Computed values

- Cu2Mg3O5 (No. 12), start: r²SCAN: spin-polarised G0W0@r2SCAN r²SCAN-based G₀W₀ offset of the lowest unoccupied d level above the conduction band edge 0.00 eV
- SrTi3O4 (No. 63): r2SCAN+U volume 12 Å^3/atom
- Zr2Ta2Os3Zn (R-3m): DFT-r2SCAN formation energy from the elements -0.4 eV atom⁻¹
- Ho2CrO2S4 (P21/m): r2SCAN+rVV10 D_calc 5.59 g/cm3, decomposition energy ΔE_d (compound minus competing phases) 150 meV atom⁻¹, density of states at the Fermi level 0.21 per eV per atom